Computed values

[r²SCAN shifted to the HSE06 gap] Ba3Gd2O5Br2 [I4/mmm]: ordinary refractive index at 589 nm = 1.95, refractive index for 589 nm light polarised parallel to the c-axis = 1.96
[r²SCAN+rVV10] SrPb2CdCl8 [P2/m]: d_NN(Cd–Cl) = 2.64 Å, d_NN(Sr–Cl) = 2.86 Å, d_NN(Pb–Cl) = 2.88 Å
[r²SCAN] cubic Cu2TiGa [F-43m]: optical dielectric constant (real part, 633 nm) = 3.4, dielectric loss factor ε″ at 633 nm wavelength = 12
[r²SCAN] rhombohedral Na3LiPb3O8 [R-3m]: energy separation between the two highest valence bands = 0.00 eV
[r²SCAN] hexagonal Sc6WSb2 [P-62m]: reflectance at 450 nm = 44 %, reflectance at 550 nm = 44 %, reflectance at 633 nm = 59 %, reflectance at 650 nm = 59 %
[r²SCAN] orthorhombic NaLiZnH4 [Cmcm]: formation energy from the elements = -0.23 eV per atom
[r²SCAN] monoclinic MgAgZn3 [P21/m]: average Bader volume of Mg = 6.8 Å3, average Bader volume of Ag = 22.2 Å3, average Bader volume of Zn = 17.5 Å3
[r²SCAN+rVV10] AgInCr4Te8 [F-43m]: site-resolved magnetic moment (Ag) = -0.05 μB, site-resolved magnetic moment (Cr) = 3.15 μB
[r²SCAN+rVV10] monoclinic GeIrSe4 [C2/m]: bare Drude plasma energy = 2.47 eV, lowest unscreened intraband plasma energy over electric-field directions = 1.84 eV, lowest plasmon excitation energy = 1.23 eV, optical transparency window width ΔE above the plasmon = 0.00 eV, total solar absorptance of an opaque surface = 62 %, light transmittance τ_v of a 10 nm layer = 39 %
[r²SCAN + spin-orbit coupling] monoclinic C14H10Br2Cu2N4 [C2/c]: valence-band spin splitting = 0.00 meV, valence-band spin-splitting constant = 0.00 eV Å, conduction-electron spin splitting = 0.00 meV, SOC-induced spin-splitting parameter α (conduction band) = 0.00 eV Å
[r²SCAN+U] FePd3O6 [Cmmm]: B/G ratio = 2.88, longitudinal acoustic velocity = 6.45 km s⁻¹, shear wave velocity = 3.14 km s⁻¹, v_m = 3.53 km s⁻¹, Debye temperature θ_D = 473 K, minimum lattice contribution to the thermal conductivity = 1.4 W/(m·K)
[r²SCAN+rVV10] tetragonal Tm3Sb [P42/n]: plasma frequency ω_p = 1.44 eV, √⟨v_F²⟩ = 1.71 ×10⁵ m/s, resistivity–mean free path product (ρλ) = 44.6 ×10⁻¹⁶ Ω m², smallest principal plasma frequency = 1.15 eV, Drude plasma energy (maximum over directions) = 1.89 eV, ρλ product along the best axis = 28.2 ×10⁻¹⁶ Ω m²
[r²SCAN+rVV10] trigonal TlMgAlCl6 [P312]: formation energy from the elements = -1.83 eV per atom
[r²SCAN] orthorhombic W2IrPt [Pmm2] (remark: metallic, and in good metals electrons carry most of the heat): electronic thermal conductivity LσT at 300 K (Wiedemann–Franz) = 55 W/(m·K), B/G ratio = 1.78, longitudinal acoustic velocity = 5.36 km s⁻¹, shear wave velocity = 3.04 km s⁻¹, v_m = 3.38 km s⁻¹, Debye temperature θ_D = 407 K, minimum lattice contribution to the thermal conductivity = 1.0 W/(m·K)
[r²SCAN+rVV10] triclinic CsP15 [P-1]: minimum P–P interatomic distance = 2.14 Å, d_NN(Cs–P) = 3.60 Å
[r²SCAN] tetragonal Ni7AlAs2Te2 [I4/mmm]: magnitude of the As quadrupole coupling constant = 42.8 MHz, highest As NQR frequency = 21.4 MHz
[r²SCAN] tetragonal Pu2Pd2In [P4/mbm]: magnetization M = 0.00 μ_B/atom
[r²SCAN] monoclinic Y2CrNiSi2C [Cm]: E_F-referenced center of mass of the occupied Si 3p partial DOS = -3.21 eV, 2p orbital population per C atom (occupied states) = 3.2, E_F-referenced center of mass of the occupied C 2p partial DOS = -3.68 eV
[r²SCAN] tetragonal EuFe2As2 [I4/mmm]: volume-normalized absorption cross section of a small nanosphere in water (400–700 nm) = 16 μm²/μm³, volume-normalized absorption cross section of a small nanosphere in water (700–1350 nm) = 4.1 μm²/μm³
[r²SCAN+rVV10] tetragonal Ag3SiSe4 [I-42m]: average Ag Bader charge = 0.36 e, average Si Bader charge = 2.20 e, average Se Bader charge = -0.82 e
[r²SCAN] monoclinic Co2Ni2Pt3 [C2/m]: Fermi-level density of states g(E_F) in the presence of SOC = 0.89 per eV per atom, cohesive energy with SOC = 4.87 eV per atom
[r²SCAN+rVV10] tetragonal Cs2PaSeI5 [I4mm]: atomic volume = 43.8 Å3/atom
[r²SCAN] orthorhombic TaCo6Zn5 [Cmmm]: calculated band-gap energy = 0.00 eV
[r²SCAN+rVV10 shifted to the HSE06 gap] trigonal CsTlRhCl6 [P312]: long-wavelength index of refraction = 2.06, optical dielectric constant = 4.26, long-wavelength birefringence = 0.200, birefringence Δn at 589 nm = 1.748, direct absorption onset at α = 1 μm⁻¹ = 0.92 eV, calculated optical absorption onset relative to E_g = 0.08 eV
[r²SCAN] monoclinic La3Co2Ga4 [C2/m]: plasma frequency ω_p = 1.97 eV, √⟨v_F²⟩ = 2.25 ×10⁵ m/s, resistivity–mean free path product (ρλ) = 30.9 ×10⁻¹⁶ Ω m², smallest principal plasma frequency = 1.82 eV, Drude plasma energy (maximum over directions) = 2.10 eV, ρλ product along the best axis = 26.6 ×10⁻¹⁶ Ω m²
[r²SCAN+rVV10] Cs3RhO3 [Cmcm]: m_e*[100] = 1.1 m0, electron effective mass along the b axis = 4.8 m0, electron effective mass m_e* along the c direction = 12 m0
[r²SCAN+U] tetragonal Tl4PuO5 [I4/m]: average Tl Bader charge = 0.71 e, average Pu Bader charge = 2.64 e, average O Bader charge = -1.09 e
[r²SCAN] MgIn6Ga2 [Immm]: orbital-resolved DOS at E_F for In 5s (eV⁻¹ per In atom) = 0.091, orbital-resolved DOS at E_F for In 5p (eV⁻¹ per In atom) = 0.31, orbital-resolved DOS at E_F for Ga 4s (eV⁻¹ per Ga atom) = 0.067, orbital-resolved DOS at E_F for Ga 4p (eV⁻¹ per Ga atom) = 0.28
[r²SCAN] Hf4Rh5In [P4/mmm]: resistivity × MFP, worst axis = 53.7 ×10⁻¹⁶ Ω m²
[r²SCAN+rVV10] trigonal RbPdScCl6 [P312]: valence-band hole effective mass within the ab plane = 9.4 m0, m_h* (∥ c) = 27 m0
[r²SCAN] orthorhombic Ca3AuGa2 [Cmmm]: average Bader volume of Ca = 14.4 Å3, average Bader volume of Au = 35.3 Å3, average Bader volume of Ga = 32.8 Å3
[r²SCAN+U shifted to the HSE06 gap] SrMn(SeO4)2 [R-3]: ordinary refractive index at 589 nm = 1.83, refractive index for 589 nm light polarised parallel to the c-axis = 1.79